Computed values

r2SCAN+U run on Na2TiMoO6 (R3) finished: magnetic moment = 0.0 μB per atom
Boltzmann equation in r2SCAN+U run on NaAgCo₂O₄ (P3̄m1), temperature: 300 finished: mean lattice thermal conductivity at 300 K by the Boltzmann equation in r2SCAN+U = 43.92 W/(m K), lattice thermal conductivity in r2SCAN+U at 300 K in the worst direction = 12.49 W/(m K), ratio of the lattice thermal conductivity in r2SCAN+U at 300 K in the best direction to that in the worst = 4.8, mean width of the phonons, as a share of their frequency, in r2SCAN+U at 300 K = 0.6 %, share of the lattice thermal conductivity that is tunnelling between modes at 300 K by the Boltzmann equation in r2SCAN+U = 0.33 %
r²SCAN run on Hf₃B₂O (P3m1) finished: theoretical band gap = 0.0 eV
GGA-PBEsol run on Ir2Cu3 (R-3m) finished: bulk modulus = 238 GPa
r²SCAN run on MgCu3Zn2 (P4/mmm) finished: shear modulus = 45.6 GPa, Young's modulus = 120 GPa
r²SCAN run on Zn2SnON2 (I-4m2) finished: volume = 13 Å³ per atom
GW (G0W0 from r2SCAN) run on Li₅Sc₄WIr₄AuSn₅ (I4̄), start: r²SCAN finished: theoretical band gap = 1.0 eV
G0W0 from r2SCAN run on SrIn₂P₂ (P6₃/mmc), start: r²SCAN, carriers: holes finished: hole mass by G0W0, in the lightest direction = 0.09 mₑ, hole mass by G0W0, in the heaviest direction = 0.64 mₑ, assured density-of-states mass of the holes by G0W0 = 0.31 mₑ, complexity factor of the holes by G0W0 = 1.9, assured complexity factor of the holes by G0W0 = 1.9